Cu2InAlTe4 (space group I-4), Si on Al's site; r2SCAN+rVV10 with HSE06 band edges; FWHM at 300 K of the luminescence from hole capture by a centre of charge 0 0.24 eV
YSc$_3$O$_6$ (space group Ia$\bar{3}$), zirconium atom occupying an yttrium lattice site; HSE06; FWHM at 300 K of the luminescence from hole capture by a centre of charge 0 0.67 eV
Mg2Cd3Se5 (space group I-4m2), Li on Cd's site, site 4e at 0 0 0.2; r2SCAN+rVV10 with HSE06 band edges (remark: further charges may be stable); emission bandwidth at 300 K for electron capture by a center of charge 0 0.38 eV
ordered ZnSe$_{0.5}$S$_{0.5}$ (space group P$\bar{4}$m2), zinc monovacancy; r2SCAN with HSE06 band edges; emission bandwidth at 300 K for electron capture by a center of charge -1 0.32 eV
h-boron nitride, silicon atom occupying a boron lattice site; r2SCAN+rVV10 with HSE06 band edges (remark: The perfect crystal gains by a distortion that a defect or a carrier set off in another calculation, so it is probably unstable at 0 K, and these numbers are for the undistorted form); FWHM at 300 K of the luminescence from hole capture by a centre of charge 0 0.66 eV
Sr$_2$Si$_2$Se$_5$ (space group P2$_1$/c), silicon monovacancy, 4e (0.49, 0.02, 0.69); r2SCAN+rVV10 with HSE06 band edges (remark: further charges may be stable); FWHM at 300 K of the luminescence from hole capture by a centre of charge -1 0.55 eV
Sr2ZnS3 (space group Pnma), N on S's site, site 4c at 0.01 0.25 0.4; r2SCAN with HSE06 band edges; emission bandwidth at 300 K for electron capture by a center of charge 0 0.48 eV
ScAlTeO$_6$ (space group P$\bar{3}$1c), nitrogen atom occupying an oxygen lattice site; r2SCAN with HSE06 band edges; FWHM at 300 K of the luminescence from hole capture by a centre of charge -1 0.69 eV
Li8TaNb7O24 (space group R3), Mg on Li's site, site 9b at 0.17 0.83 0.33; HSE06 (remark: further charges may be stable); FWHM at 300 K of the luminescence from hole capture by a centre of charge 0 0.58 eV
Ta$_6$O$_{13}$(TeO$_3$)$_2$ (space group P6$_3$/m), tellurium antisite on the tantalum site; r2SCAN+rVV10 with HSE06 band edges; FWHM at 300 K of the luminescence from hole capture by a centre of charge -1 0.63 eV
Rb2TbYO4 (space group P-3m1), Zr on Tb's site; r2SCAN with HSE06 band edges (remark: further charges may be stable); FWHM at 300 K of the luminescence from hole capture by a centre of charge 0 0.64 eV
Li$_2$PdO$_2$ (space group Immm), fluorine atom occupying an oxygen lattice site; r2SCAN with HSE06 band edges; FWHM at 300 K of the luminescence from hole capture by a centre of charge 0 0.50 eV
Zr3O3N2 (space group Cmcm), Zr vacancy, site 4c at 0 0.19 0.25; r2SCAN with HSE06 band edges; emission bandwidth at 300 K for electron capture by a center of charge +1 0.71 eV
tetragonal lanthanum oxyfluoride (space group P4/nmm), cobalt atom occupying a lanthanum lattice site; r2SCAN with HSE06 band edges; emission bandwidth at 300 K for electron capture by a center of charge 0 0.67 eV
In2Ti2O7 (space group C2/m), interstitial H; r2SCAN with HSE06 band edges; FWHM at 300 K of the luminescence from hole capture by a centre of charge 0 0.68 eV
ordered Mg$_{0.2}$Zn$_{0.8}$S (space group P3m1), zinc monovacancy, on the 1b lattice site, (x, y, z) = (1/3, 2/3, 0.7); r2SCAN with HSE06 band edges; emission bandwidth at 300 K for electron capture by a center of charge -1 0.36 eV
Rb$_2$Bi$_2$(SeO$_3$)$_3$F$_2$ (space group Cm), nitrogen atom occupying an oxygen lattice site, 2a site at (0.94, 0, 0.42); r2SCAN with HSE06 band edges; emission bandwidth at 300 K for electron capture by a center of charge 0 0.65 eV
pyrochlore Y2Ge2O7 (space group Fd-3m), N on O's site, site 48f at 0.42 0.12 0.12; r2SCAN with HSE06 band edges (remark: further charges may be stable); emission bandwidth at 300 K for electron capture by a center of charge 0 0.70 eV
zinc-blende silicon carbide, zinc atom occupying a silicon lattice site; HSE06; FWHM at 300 K of the luminescence from hole capture by a centre of charge -2 0.36 eV
Cu2Al2Te3Se (space group C2), Cr on Cu's site; r2SCAN+rVV10 with HSE06 band edges; emission bandwidth at 300 K for electron capture by a center of charge +1 0.19 eV
wolframite-type magnesium molybdate, oxygen monovacancy, on the 4g position, fractional coordinates 0.28, 0.39, 0.06; r2SCAN with HSE06 band edges (remark: further charges may be stable); FWHM at 300 K of the luminescence from hole capture by a centre of charge +1 0.69 eV
scheelite-type CaMoO4 (space group I41/a), O vacancy; DD-RSH-CAM (remark: further charges may be stable); emission bandwidth at 300 K for electron capture by a center of charge +2 0.82 eV
ordered Ga$_{0.25}$Al$_{0.75}$N (space group P$\bar{4}$3m), nitrogen self-interstitial; r2SCAN with HSE06 band edges (remark: further charges may be stable); FWHM at 300 K of the luminescence from hole capture by a centre of charge 0 0.78 eV
Ba$_3$GeO$_5$ (space group I4/mcm), oxygen monovacancy, direct coordinates 0 0 0, Wyckoff symbol 4c; r2SCAN with HSE06 band edges (remark: further charges may be stable; The perfect crystal gains by a distortion that a defect or a carrier set off in another calculation, so it is probably unstable at 0 K, and these numbers are for the undistorted form); FWHM at 300 K of the luminescence from hole capture by a centre of charge +1 0.52 eV
CaSc2O4 (space group Fd-3m), Li on Ca's site; r2SCAN with HSE06 band edges; emission bandwidth at 300 K for electron capture by a center of charge 0 0.71 eV
wurtzite gallium nitride, molybdenum interstitial defect; r2SCAN with HSE06 band edges (remark: further charges may be stable); emission bandwidth at 300 K for electron capture by a center of charge +3 0.49 eV
As2O5 (space group P212121), Ge on As's site, site 4a at 0.12 0.65 0.9; r2SCAN with HSE06 band edges; emission bandwidth at 300 K for electron capture by a center of charge 0 0.72 eV
double perovskite Sr$_2$CaMoO$_6$, lanthanum atom occupying a strontium lattice site; r2SCAN with HSE06 band edges (remark: further charges may be stable; Its formation energy is below zero at every Fermi level, so either the crystal takes up this defect in bulk, or a competing phase that would limit it isn't listed); FWHM at 300 K of the luminescence from hole capture by a centre of charge 0 0.63 eV
Ba2LaNbO6 (space group C2/m), N on O's site, site 8j at 0.04 0.27 0.32; r2SCAN with HSE06 band edges (remark: further charges may be stable); emission bandwidth at 300 K for electron capture by a center of charge 0 0.69 eV
MgPdPt$_2$O$_6$ (space group Cmmm), nitrogen atom occupying an oxygen lattice site, 8p position with fractional coordinates 0.21, 0.37, 0; r2SCAN with HSE06 band edges; FWHM at 300 K of the luminescence from hole capture by a centre of charge -1 0.44 eV
CaAlTaO5 (space group C2/c), Al vacancy; r2SCAN with HSE06 band edges; emission bandwidth at 300 K for electron capture by a center of charge -2 0.80 eV
HfI$_4$ (hafnium tetraiodide) (space group C2/c), tantalum atom occupying a hafnium lattice site; r2SCAN+rVV10 with HSE06 band edges; emission bandwidth at 300 K for electron capture by a center of charge +1 0.24 eV